{"formula": "ZrTiSi4", "sg": "P21/m", "case": "(010) surface, 3.6 Å film", "xc": "optB88-vdW", "remark": "doubtful: it includes the strain energy of another functional's geometry", "surface formation energy [J m-2]": 1.71}
{"formula": "Na7Al3O8", "sg": "P-1", "case": "neutral Al-site vacancy (V_Al) (site 1 of 3), relative to the pure elements, supercell of 36 atoms", "xc": "DFT (r2SCAN)", "defect formation enthalpy ΔHf [eV]": 12.33}
{"formula": "MnCoSi", "sg": "Pnma", "case": "(100) surface, thickness t = 8.4 Å", "xc": "DFT (PBEsol)", "surface formation energy [J m-2]": 2.58}
{"formula": "Ga2Al4P2Sb3As", "sg": "P1", "xc": "DFT (PBEsol)", "formation energy per atom [eV atom⁻¹]": -0.27}
{"formula": "SnS2", "case": "2D sheet", "xc": "HSE06@PBE", "CBM depth below vacuum [eV]": 4.91}
{"formula": "HfZrSnS6", "case": "2D sheet", "xc": "optB88-vdW", "ionization energy [eV]": 6.81}
{"formula": "MgCdZn2O4", "sg": "P3m1", "case": "neutral Mg-site vacancy (V_Mg), calculated in a cell of 32 atoms", "xc": "PBEsol+D3(BJ)", "remark": "doubtful: the moment doesn't fit the electron count, so bands are partly filled on this k-mesh", "M_tot per cell [μ_B]": 1.8, "maximum site-projected spin moment [μ_B]": 0.352}
{"formula": "CdAl2", "sg": "Immm", "case": "(100) surface, thickness t = 10.1 Å", "xc": "RPBE", "surface formation energy [J m-2]": 0.61}
{"formula": "Al4P2S3", "case": "(11-20)-cut slab, with a thickness of about 8 Å, orientation given in the ordered crystal's own axes", "xc": "DFT (PBE)", "remark": "doubtful", "density of states within about 0.2 eV of the Fermi energy [states/eV per atom]": 0.497}
{"formula": "In2GaSbAs2", "sg": "P3m1", "case": "neutral antisite Ga on the Sb sublattice (Ga_Sb) (next to 3 Ga and 1 In), relative to the pure elements, supercell of 36 atoms", "xc": "PET-OMat-S (machine-learned potential)", "defect formation enthalpy ΔHf [eV]": 1.09}
{"formula": "WMoSi4", "sg": "P4/mmm", "case": "(110) surface, 9.1 Å film", "xc": "DFT (PBEsol)", "remark": "doubtful: it includes the strain energy of another functional's geometry", "surface formation energy [J m-2]": 2.50}
{"formula": "ZrSnSe4", "sg": "P2/m", "xc": "PET-OMat-S (machine-learned potential)", "remark": "doubtful: it includes the strain energy of another functional's geometry", "formation energy per atom [eV atom⁻¹]": -0.78}
{"formula": "sudburyite (PdSb)", "sg": "P63/mmc", "case": "(11-20) surface, thickness t = 6.1 Å", "xc": "DFT (PBEsol)", "average nearest-neighbour interatomic distance [angstrom]": 2.645, "extent of the slab's atomic coordinates along the surface normal [angstrom]": 4.044, "minimum interatomic distance [angstrom]": 2.605}
{"formula": "Zn2AsBr", "sg": "R3m", "case": "(11-20) surface, 10.1 Å film", "xc": "WC", "CBM depth below vacuum [eV]": 4.19}
{"formula": "Bi2Sb2SeTe5", "sg": "Cm", "case": "(010) surface, 8.6 Å film", "xc": "DFT (r2SCAN)", "CBM depth below vacuum [eV]": 4.13}
{"formula": "NbWS2Se2", "sg": "P3m1", "case": "neutral S vacancy (next to 3 Nb), 24-atom cell, from the pure elements", "xc": "PBE+D3(BJ)", "defect formation enthalpy ΔHf [eV]": 3.09}